SnSe2 (tin diselenide), freestanding sheet, in the unit cell of ZrSe2
functional: r²SCAN
electron affinity: 5.19 eV

ordered InTe0.25Se0.25S0.5, freestanding sheet
functional: GGA-PBEsol
remark: doubtful
electron affinity: 4.46 eV

ordered Mg0.5Hg0.5Cl2, freestanding sheet
functional: SCAN
electron affinity: 5.10 eV

CrMoO6, freestanding sheet
functional: SCAN
remark: doubtful
electron affinity: 7.16 eV

ordered W0.5Mo0.5S2, freestanding sheet
functional: GGA-PBE
electron affinity: 3.99 eV

ordered ZrS0.5Se1.5, freestanding sheet
functional: PW91
electron affinity: 5.57 eV

S4SnZr, freestanding sheet
functional: GGA-PBE
electron affinity: 6.27 eV

AlS, sheet
functional: optB88-vdW
electron affinity: 4.04 eV